compound; system; functional; remark; s-like net spin within the atom's PAW radius [electrons]; p-projected spin density integrated over the atomic PAW sphere [electrons]; local d spin magnetization in the PAW sphere [electrons]
amorphous InGaZnO4; "In atom (neighbours O at 2.11, 2.12, 2.13 and 2.27 Å; nearest metal Zn at 3.04 Å; 2.05 Å from the defect) with the most spin in its sphere at an O vacancy (charge +1; the missing O was bonded to 1 In and 3 Zn; nearest metals Zn at 2.0 Å, In at 2.1 Å, Zn at 2.2 Å, Zn at 2.5 Å and Zn at 3.4 Å)"; LAK on r2SCAN geometries; "a learned potential made the glass; it may ionize in a larger cell; this form is never the stable one in HSE06"; 0.096; 0.058; 0.005